DFT results

Crystal; Symmetry; System; Theory; Remark; ⁷⁵As nuclear quadrupole coupling constant [MHz]
zinc-blende GaAs; F-43m; O on As's site next to Se on As's site, charge +1, spin 1/2, about Cs symmetry, nucleus: As with 4 Ga at 2.45 to 2.47 Å, 10.24 Å from the atom with the most spin; r2SCAN on HSE06 geometries; "this charge is never the stable one; rough, as it's sensitive to the k-mesh"; -9.43